DFT results

Crystal & Space group & System & Theory & Remark & Result \\
\hline
Al7N2As5 & Cm & Si substituting for Al (site 4 of 4), 1 in 14 & PBEsol & doubtful: it relaxed to a cell whose proportions differ from the given one's by over 8% & ΔE_sub 0.8 eV \\
SrMg5 intermetallic & P6/mmm & barium atom occupying a strontium lattice site (BaSr), 1 of 12 replaced & HISS & - & DOS within ~0.4 eV of E_F 0.489 states/eV per atom \\
Cs5CuBi2 intermetallic & R-3m & (11-20) surface plane, 9.7 Å thick film & MACE-MPA-0 (machine-learned potential) & - & E_surf 0.2 J/m² \\
BaYAgSSe2 & Cmcm & Sb substituting for Se, 1 in 12 & r2SCAN & - & lattice constant a 4.256 Å; b 14.08 Å; unit-cell parameter c 10.55 Å; average distance from the dopant site to its 3 nearest neighbors 2.975 Å; change in average atomic volume 0.952 % \\
BaSn2Ge2 (barium tin germanide) & I4/mmm & (100) surface plane, 4.9 Å thick film & mBEEF & - & computed band gap E_g 0.0 eV \\
CuZnRhO4 (copper zinc rhodium oxide) & Imma & cadmium atom occupying a zinc lattice site (CdZn), 1 of 4 replaced & optPBE-vdW & - & DOS within ~0.4 eV of E_F 0.650 states/eV per atom \\
HfZrRuSi2 (hafnium zirconium ruthenium silicide) & C2/m & - & MACE-MPA-0 (machine-learned potential) & - & bulk modulus B 161 GPa \\
PtAg8 & I4/mmm & Li substituting for Ag (next to 10 Ag and 2 Pt), 1 in 24 & r2SCAN+SOC & doubtful: it includes the strain energy of another functional's geometry & ΔE_sub -0.6 eV \\
TaWSi & Pnma & neutral Si vacancy, 24-atom cell & r2SCAN & - & DOS within ~0.4 eV of E_F 0.512 states/eV per atom \\
BaPdSi3 & I4mm & (100) surface, 8.7 Å film & HISS & doubtful & DOS within ~0.2 eV of E_F 0.296 states/eV per atom \\
Ga3Al4P7 (gallium aluminum phosphide) & Imm2 & tin atom occupying an aluminum lattice site (SnAl) (site 1 of 2), 1 of 8 replaced & WC & doubtful: it includes the strain energy of another functional's geometry & ΔE_sub 2.0 eV \\
MgMn2F6 (magnesium manganese fluoride) & R-3 & - & PBEsol & - & bulk modulus B 17 GPa \\
ThOsSi3 & I4mm & (100) surface, 6.3 Å film & SevenNet-l3i5 (machine-learned potential) & - & E_surf 1.3 J/m² \\
Pt4Zn3Ga intermetallic & C2/m & thallium atom occupying a gallium lattice site (TlGa), 1 of 4 replaced & r2SCAN+D3(BJ) & - & DOS within ~0.4 eV of E_F 0.207 states/eV per atom \\
AlYO3 (aluminum yttrium oxide) & C2/m & - & PBEsol & - & conduction-band effective mass 0.43 m_0 \\
Ti2As (titanium arsenide) & Pnma & (001) surface plane, 12.2 Å thick film & r2SCAN+SOC & - & DOS within ~0.2 eV of E_F 0.866 states/eV per atom \\
MoSi2-type Au2Al & I4/mmm & (101) surface, 12.4 Å film & r2SCAN & - & workfunction 4.7 eV \\
RbF2 (rubidium fluoride) & I4/mmm & - & LDA & - & average volume per atom 17 Å^3/atom \\
Ti2VSi2Ge & Cmmm & (010) surface plane, 12.8 Å thick film & optPBE-vdW & - & DOS within ~0.2 eV of E_F 0.654 states/eV per atom \\
Cd2Zn4S3Se3 & Pm & - & r2SCAN+D3(BJ) & - & computed widest band gap in the vicinity of the Fermi level 1.666 eV; computed electronic gap between occupied and empty levels 1.666 eV \\
Ba2IrGaN (barium iridium gallium nitride) & P4/mmm & - & HSE06 & - & bulk modulus B 63 GPa \\
Nb2Co3Al intermetallic & P63/mmc & - & optB88-vdW & doubtful: it includes the strain energy of another functional's geometry & formation enthalpy -0.3 eV per atom \\
RhIn5 intermetallic & Pmma & neutral indium vacancy (VIn) (site 1 of 4), 24-atom host supercell & r2SCAN & - & largest atomic shift in the host crystal 0.250 Å \\
Rh2AgSi (rhodium silver silicide) & P4/mmm & gallium atom occupying a silicon lattice site (GaSi), 1 of 8 replaced & PBEsol & - & DOS within ~0.4 eV of E_F 0.516 states/eV per atom \\
Y3Rh9Sn3Si2 (yttrium rhodium tin silicide) & P-62m & - & PBEsol & - & DOS within ~0.4 eV of E_F 0.291 states/eV per atom \\
Ni2Si (nickel silicide) & P4/nmm & (100) surface plane, 15.3 Å thick film & MS1 & - & DOS within ~0.2 eV of E_F 0.278 states/eV per atom \\
Cr3C2 & Cmcm & V substituting for Cr (site 1 of 2), 1 in 18 & AM05 & doubtful: it includes the strain energy of another functional's geometry & ΔE_sub -0.5 eV \\
In6AlP2As5 & Cm & neutral indium-on-phosphorus antisite (InP) (next to 4 In), 42-atom host supercell & r2SCAN & doubtful: the moment doesn't fit the electron count, so bands are partly filled on this k-mesh & computed electronic gap between occupied and empty levels 0.000 eV \\
SnSiGe2 & Cm & neutral tin-on-silicon antisite (SnSi) (site 2 of 4), 32-atom host supercell & SG4 & - & computed electronic gap between occupied and empty levels 0.000 eV \\
Zn3Hg2Se2Te3 & Imm2 & - & MACE-MPA-0 (machine-learned potential) & - & polycrystalline shear wave velocity 1.656 km/s; Debye characteristic temperature from elastic data 177.9 K \\
Sc2Ir6B (scandium iridium boride) & Fm-3m & (111) surface plane, 4.6 Å thick film & r2SCAN+SOC & - & DOS within ~0.2 eV of E_F 0.666 states/eV per atom \\
CoO (cobalt oxide) & P63mc & (10-10) surface plane, 14.9 Å thick film & r2SCAN & not the ground state & max. atomic spin moment m_s 2.620 Bohr magnetons \\